formula	space group	system	functional	remark	result
Ni4SnSb	P4mm	-	DFT-PBEsol	-	density of states within about 0.2 eV of the Fermi level 0.673 states/eV per atom
Hf2 S3 Te3 Zr1	#156	-	rev-vdW-DF2	-	density of states within about 0.2 eV of the Fermi level 0.292 states/eV per atom
Ga1 Mg1 Zn2	#51	-	DFT-PBEsol	-	density of states within about 0.2 eV of the Fermi level 0.310 states/eV per atom
Ga1 Ni5 P1	#123	+1.6% biaxial strain in the (100) plane, other dimensions held	SCAN+rVV10	-	density of states within about 0.2 eV of the Fermi level 0.184 states/eV per atom
Al5 Cu3 Ru1	#119	-	TM	-	density of states within about 0.2 eV of the Fermi level 0.475 states/eV per atom
Hf1 Nb1 Pt1 S6	#156	-4.5% biaxial strain in the (0001) plane, other dimensions held	r2SCAN+rVV10	-	density of states within about 0.2 eV of the Fermi level 0.249 states/eV per atom
B1 N2 Sc1	#12	+2% uniaxial strain along [100], other dimensions held	DFT-r2SCAN	-	density of states within about 0.2 eV of the Fermi level 0.075 states/eV per atom; energy relative to the unstrained cell 5.054 meV/atom; uniaxial stress, positive in tension 8.796 GPa
Ba1 Sn1	#123	-	DFT-r2SCAN	doubtful	density of states within about 0.2 eV of the Fermi level 0.446 states/eV per atom; mean Fermi velocity 8.296 10⁵ m/s; energy relative to the P63/mmc structure -47.32 meV/atom
Co1 Pt1 Ti1 Zn1	#216	on the lattice of TiCoNiZn	HSEsol	-	density of states within about 0.2 eV of the Fermi level 0.225 states/eV per atom; spin polarisation near the Fermi level 96.44 %; shear modulus (Hill average) 117.3 GPa; Young's modulus (Hill average) 316.4 GPa; elastic constant C11 422.1 GPa; elastic constant C12 312.3 GPa
Ba2Pb2As2O	I4/mmm	on the lattice of Ba2Ca2As2O	MS-PBEl	-	density of states within about 0.2 eV of the Fermi level 0.121 states/eV per atom
Ag1 Co3 Cu4	#10	-	WC	-	density of states within about 0.2 eV of the Fermi level 0.871 states/eV per atom; spin polarisation near the Fermi level -61.67 %; largest spin moment on one atom 1.642 μB
Hf2Zr2NbN5	R-3m	-	r2SCAN+SOC	doubtful	density of states within about 0.2 eV of the Fermi level 0.366 states/eV per atom